Calculated properties

formula; case; method; remark; length of the newly formed Br-Hf bond in the product [angstrom]
HfF4 in amorphous form; ligand transfer F* + SiBr4 → Br* + SiFBr3, which hands Br to a top Hf atom (originally bonded to 6 F), surface area of 1.39 nm² per cell; r2SCAN+rVV10; one site of one small amorphous model; 2.46